Computed values

Compound; Space group; System; Method; Remark; Result; experimental value
Rh3Si2; P-3m1; (0001) surface, 5.0 Å film; optB88-vdW; doubtful: it includes the strain energy of another functional's geometry; surface energy 1.85 J/m^2; -
monoclinic InGaAlSb₃(010) surface; No. 8; 13.3-Å-thick slab; PBE+D3; doubtful: it includes the strain energy of another functional's geometry; surface energy 0.58 J/m^2; -
tetragonal LaRu₂Si₂; No. 139; Pt_Ru center, 1/10 substitution; GGA-PBE; -; ΔE_sub -0.74 eV; -
1T-SnSe2; P-3m1; sheet, 2 layers; LDA; -; ionization energy 6.08 eV; -
monoclinic TiSiN₂O; No. 9; -; GGA-PBEsol; -; lowest Γ-point phonon frequency excluding acoustic modes (imaginary reported as negative) 143.0 1/cm; -
orthorhombic PdPBr; No. 19; -; GGA-PBE; -; average volume per atom 21.8 Å³ per atom; -
ZrSi2; Cmcm; (110) surface, 7.1 Å film; r²SCAN; doubtful: it includes the strain energy of another functional's geometry; surface energy 1.92 J/m^2; -
L10 CoPt(110) surface; -; 5.6-Å-thick slab; GGA-PBE; -; net magnetic moment μ 1.22 μ_B/atom; -
LiCuClBr; P3m1; (11-20) surface, 7.8 Å film; r²SCAN; -; surface energy 0.13 J/m^2; -
CaFCl; -; V_F⁰ center (site 1 of 3) in a sheet, 36-atom supercell; PBE+D3; doubtful; "net spin magnetization integrated over the cell 0.110 μ_B; max. atomic spin moment ms 0.018 μ_B"; -
cubic AlN(110) surface; No. 216; 9.3-Å-thick slab; GGA-PBEsol; -; CBM depth below vacuum 3.14 eV; AlN (wurtzite, P63mc): electron affinity = 1.9 eV (298 K)
trigonal ordered Sn₀.₂₅Si₀.₇₅(112̄0) surface; No. 156; film thickness: 8.0 Å, termination: H; GGA-PBEsol; -; surface formation energy with respect to the bulk and H₂ molecules 0.133 J/m^2; -
tetragonal WSi2; I4/mmm; neutral Si-on-W antisite, 27-atom cell; AM05; -; electronic density of states near the Fermi level (within about 0.4 eV) 0.228 states/eV per atom; -
trigonal Pd₃P₂S₈; No. 164; S_Pd⁰ center, vs. pure elements, 26 atoms/cell; GGA-PBE; doubtful: it includes the strain energy of another functional's geometry; formation energy 2.02 eV; -
cubic ordered Al₀.₇₅Ga₀.₂₅P; No. 215; Hg_Ga center, 1/4 substitution; GGA-PBE; -; "theoretical maximum bandgap in the neighbourhood of the Fermi energy 1.593 eV; theoretical energy separation between the highest filled and lowest empty states 0.000 eV"; -
monoclinic NbS₂Cl₂; No. 12; V_S⁰ center (site 1 of 2), vs. pure elements, 30 atoms/cell; vdW-DF-cx; doubtful: it includes the strain energy of another functional's geometry; formation energy 1.14 eV; -